First-principles data

Formula & Space group & Case & Method & Remark & Result \\
\hline
Sr$_6$CSCl$_6$ & P4/mmm, tetragonal & - & SevenNet-0 (machine-learned potential) & - & bulk modulus 39 GPa \\
Ti$_4$GeSSe$_9$ & Cm, monoclinic & - & rev-vdW-DF2 & - & volume per atom 21.6 Å^3/atom \\
PbZnS$_2$ & R$\bar{3}$m, rhombohedral & under 1.5 GPa & PET-OMat-S (machine-learned potential) & - & volume per atom 20.9 Å^3/atom \\
Ti$_2$VIr$_2$CoAl$_2$ & I222, orthorhombic & - & r²SCAN & - & E$_{form}$ -0.86 eV per atom \\
Li$_2$CN$_2$ & I4/mmm, tetragonal & - & MACE-MPA-0 (machine-learned potential) & - & E$_{form}$ -0.76 eV per atom \\
CeCuCd & P$\bar{6}$2m, hexagonal & - & HSE & - & calculated energy gap 0.00 eV \\
Th3P4-type La$_3$Te$_4$ & - & - & OFR2 & - & average DOS within approximately ±0.4 eV of the Fermi level 0.837 states/eV per atom \\
Cd$_2$HgC$_3$N$_6$ & C2/m, monoclinic & - & PET-OMAD-S (machine-learned potential) & - & E$_{form}$ 0.17 eV per atom \\
N & Cmcm, orthorhombic & under 1.5 GPa & r2SCAN+D3(BJ) & doubtful & harmonic average of the effective mass of holes over crystal directions 4.038 m0 \\
alpha-Ta2C & P-3m1 & - & rSCAN & - & average DOS within approximately ±0.2 eV of the Fermi level 0.234 states/eV per atom \\
CrRh$_5$ & P4/mmm, tetragonal & - & GGA-PBEsol & - & E$_{form}$ -0.04 eV per atom \\
NbTe$_3$ & Cmcm, orthorhombic & - & r2SCAN+rVV10 & - & average DOS within approximately ±0.2 eV of the Fermi level 0.414 states/eV per atom; Voigt–Reuss–Hill shear modulus 26.59 GPa; polycrystalline Young's modulus (Hill) 66.30 GPa; Voigt-Reuss-Hill Poisson ratio ν$_{VRH}$ 0.247 \\
chalcopyrite ZnSnP$_2$ & - & +2% isotropic strain within the (110) plane & GGA-PBEsol & - & volume per atom 22.9 Å^3/atom \\
SiBr$_3$ & R$\bar{3}$, rhombohedral & in the unit cell of SiI$_3$ & HSE06+D3 & - & calculated min. direct gap 5.342 eV; Voigt–Reuss–Hill shear modulus 0.58 GPa; polycrystalline Young's modulus (Hill) 1.40 GPa; c$_{11}$ 1.64 GPa; c$_{12}$ 0.44 GPa; c$_{13}$ 0.23 GPa \\
TiTaO4 & P21/c & - & HSE & - & net magnetization 0.17 μB/atom \\
Co$_3$NiCu$_2$ & P4mm, tetragonal & - & r²SCAN & - & lattice constant a 2.473 Å; c 10.83 Å; crystal density 9.089 g/cc; mean nearest-neighbour (NN) spacing 2.467 Å \\